Calculated properties

## Co2NiSi6 (I4/mmm)
r2SCAN meta-GGA results
DOS within ~0.4 eV of E$_F$: 0.221 states/eV per atom

## Ni2B (I4/mcm), C substituting for B, 1 in 8
r²SCAN+rVV10 results
DOS within ~0.4 eV of E$_F$: 0.612 states/eV per atom

## Rh3Si2 (P-3m1), under -1% of biaxial strain in the (0001) plane
rev-vdW-DF2 results
DOS within ~0.4 eV of E$_F$: 0.229 states/eV per atom

## Ni$_2$PdPtSi$_2$Ge$_2$ (Pm)
DFT (PBEsol) results
DOS within ~0.4 eV of E$_F$: 0.325 states/eV per atom
formation energy referenced to the Pm phases of PtPdNi$_2$Ge$_4$ and PtPdNi$_2$Si$_4$: 10.42 meV per atom

## MoIrO$_5$ (Amm2)
DFT (PBEsol) results
DOS within ~0.4 eV of E$_F$: 0.315 states/eV per atom

## orthorhombic MoGe$_2$
DFT (PBEsol) results
DOS within ~0.4 eV of E$_F$: 0.145 states/eV per atom

## NiAs-type BiNi (P6$_3$/mmc), neutral missing nickel atom (VNi), cell size N$_{atoms}$ = 32
DFT (PBEsol) results
DOS within ~0.4 eV of E$_F$: 0.630 states/eV per atom

## TiSi (Cmmm), niobium atom occupying a titanium lattice site (NbTi), Nb doping level: 25%
PW91 results
DOS within ~0.4 eV of E$_F$: 0.580 states/eV per atom

## Mo$_7$TaN$_8$ (P3m1), neutral missing molybdenum atom (VMo) (site 3 of 3), cell size N$_{atoms}$ = 32
revPBE results
DOS within ~0.4 eV of E$_F$: 0.456 states/eV per atom

## Pd$_6$Si$_2$Ge (P$\bar{6}$)
DFT (PBEsol) results
DOS within ~0.4 eV of E$_F$: 0.214 states/eV per atom
formation energy referenced to the P$\bar{6}$2m phases of Pd$_2$Ge and Pd$_2$Si: -12.71 meV per atom

## GaCuS$_2$ (Pmn2$_1$)
LAK results
DOS within ~0.4 eV of E$_F$: 0.022 states/eV per atom

## InZr$_2$C MAX phase (P6$_3$/mmc), neutral carbon interstitial (C$_{\mathrm{i}}$), cell size N$_{atoms}$ = 32
r2SCAN meta-GGA results
DOS within ~0.4 eV of E$_F$: 0.374 states/eV per atom

## NaCl-type ScAs
DFT-LDA results
DOS within ~0.4 eV of E$_F$: 0.156 states/eV per atom

## Nb2GeSe (Imm2)
r2SCAN meta-GGA results
DOS within ~0.4 eV of E$_F$: 0.267 states/eV per atom

## Zr2Fe (I4/mcm)
DFT (PBE) results
DOS within ~0.4 eV of E$_F$: 1.061 states/eV per atom

## TaHfSi$_2$ (R$\bar{3}$m)
DFT (PBEsol) results
DOS within ~0.4 eV of E$_F$: 0.484 states/eV per atom

## TaSi$_3$C$_4$ (P3m1)
GFN1-xTB (tight binding) results
DOS within ~0.4 eV of E$_F$: 0.350 states/eV per atom

## WSiC$_2$ (P3m1), iron atom occupying a tungsten lattice site (FeW), Fe doping level: 25%
r2SCAN meta-GGA results
DOS within ~0.4 eV of E$_F$: 0.289 states/eV per atom
electron spin polarization in an energy window around E$_F$: -0.86 %
net spin magnetic moment per cell: 2.245 μB
highest spin moment of any atom: 2.511 μB

## NiSbS (P2$_1$3)
DFT (PBEsol) results
DOS within ~0.4 eV of E$_F$: 0.457 states/eV per atom

## TaIrSi (Pnma), Pt substituting for Ir, 1 in 8
MS2 results
DOS within ~0.4 eV of E$_F$: 0.319 states/eV per atom

## FeSi-type BeAu
DFT (PBE) results
DOS within ~0.4 eV of E$_F$: 0.227 states/eV per atom

## TaSi5C6 (P3m1), P substituting for C (site 3 of 6), 1 in 24
r2SCAN meta-GGA results
DOS within ~0.4 eV of E$_F$: 0.154 states/eV per atom

## WSi$_2$ (Fmmm)
DFT (PBE) results
DOS within ~0.4 eV of E$_F$: 0.129 states/eV per atom

## hcp Cu, neutral copper interstitial (Cu$_{\mathrm{i}}$), cell size N$_{atoms}$ = 36
DFT (PBEsol) results
DOS within ~0.4 eV of E$_F$: 0.325 states/eV per atom

## Pd$_4$TiTe$_6$Se$_4$ (P3m1), iodine atom occupying a tellurium lattice site (ITe) (site 1 of 6), I doping level: 16.7%
DFT (PBE) results
DOS within ~0.4 eV of E$_F$: 0.557 states/eV per atom

## GaIn$_2$S$_4$ (P3m1)
r²SCAN+D3(BJ) results
DOS within ~0.4 eV of E$_F$: 0.353 states/eV per atom

## TiHf$_2$CN$_2$ (I4mm)
PW91 results
DOS within ~0.4 eV of E$_F$: 0.315 states/eV per atom

## NbVCN (P3m1), lead atom occupying a niobium lattice site (Pb$_{\mathrm{Nb}}$), Pb doping level: 25%
TPSS results
DOS within ~0.4 eV of E$_F$: 0.507 states/eV per atom

## Ni$_2$SbTe$_2$ (P6$_3$/mmc), manganese atom occupying a nickel lattice site (MnNi), Mn doping level: 8.33%
rev-vdW-DF2 results
DOS within ~0.4 eV of E$_F$: 0.561 states/eV per atom
electron spin polarization in an energy window around E$_F$: -2.64 %
net spin magnetic moment per cell: 2.822 μB
highest spin moment of any atom: 2.822 μB

## W$_3$Ta$_2$HfC$_6$ (Pm)
DFT (PBE) results
DOS within ~0.4 eV of E$_F$: 0.361 states/eV per atom

## AlAgLi$_2$ (F$\bar{4}$3m)
SCAN results
DOS within ~0.4 eV of E$_F$: 0.317 states/eV per atom

## MoTaS$_3$Se (P3m1)
DFT-LDA results
remark: doubtful
DOS within ~0.4 eV of E$_F$: 0.346 states/eV per atom